Simulation summary

Q: What does PET-MAD-S 1.6+D3(BJ) (machine-learned potential) give for CaK2I4 (I4/mmm, #139)?
A: The lowest optical phonon at the zone centre (negative if imaginary) is -29.83 cm⁻¹.

Task: estimate the DFT-LDA result for C2H6Cd (P21/c, #14) (remark: doubtful).
Answer: hole mass (harmonic mean over directions) 1.687 m_e

Task: estimate the SevenNet-l3i5 (machine-learned potential) result for SiSeS (P4/mbm) (remark: doubtful: it relaxed to a cell whose proportions differ from the given one's by over 8%).
Answer: formation energy 0.29 eV/atom

Q: What does GGA-PBEsol give for Ga6AuCa (P4/mmm, #123) (+1.5% biaxial strain in the (001) plane)?
A: The volume is 19.8 Å³/atom.

Task: estimate the HSE result for Al4GaN2As3 (I-4m2, #119).
Answer: bulk modulus 108 GPa

Q: What does HSE give for IrBaSiO6 (P312, #149) (remark: doubtful)?
A: The theoretical band gap is 0.95 eV.

Q: What does r²SCAN give for Zr3O (R-3c, #167) (+1% biaxial strain in the (11-20) plane)?
A: The strain normal to the (11-20) plane is -0.955 %.

Q: What does DFT-LDA give for ordered Sn0.5Ge0.4375Si0.0625 (P3m1, #156)?
A: The density of states within about 0.4 eV of the Fermi level is 0.134 states/eV per atom.